Ca2N2Br (C2/c), +0.5% biaxial strain in the (010) plane / DFT (r2SCAN) (remark: doubtful: the average over energy may be far from the value at the Fermi level itself, and can even change the other way) / density of states within about 0.2 eV of the Fermi level: 0.355 states/eV per atom
ordered MgZr₀.₅Ti₀.₅N₂ (P2/m) / SevenNet-0 (machine-learned potential) / shear modulus (Hill average): 92.54 GPa / Young's modulus (Hill average): 240.7 GPa / Poisson's ratio (Hill average): 0.301 / longitudinal speed of sound in a polycrystal: 8.391 km/s / transverse speed of sound in a polycrystal: 4.481 km/s / elastic Debye temperature: 670.5 K
Ca₄Ir₂RhPtN₄ (Fmmm) / v2-sregTM / density of states within about 0.4 eV of the Fermi level: 0.342 states/eV per atom
Li₃PSe₄ (Pmn2₁) / DFT (PBEsol) / bulk modulus: 27 GPa
BaZnSi (P6₃/mmc) / DFT (PBEsol) / density of states within about 0.2 eV of the Fermi level: 0.346 states/eV per atom / shear modulus (Hill average): 33.25 GPa / Young's modulus (Hill average): 81.36 GPa / elastic constant C11: 101.5 GPa / elastic constant C12: 26.18 GPa / elastic constant C13: 27.97 GPa
Re₃Si (Fm-3m) / DFT (r2SCAN) / bulk modulus: 338 GPa
PdCd2 (C2/m) / DFT (PBEsol) / calculated band gap: 0.00 eV
Ti₂NbB₄ (Immm) / PET-MAD-S 1.6 (machine-learned potential) / shear modulus (Hill average): 185.3 GPa / Young's modulus (Hill average): 427.6 GPa / Poisson's ratio (Hill average): 0.153 / longitudinal speed of sound in a polycrystal: 9.057 km/s / transverse speed of sound in a polycrystal: 5.794 km/s / elastic Debye temperature: 880.8 K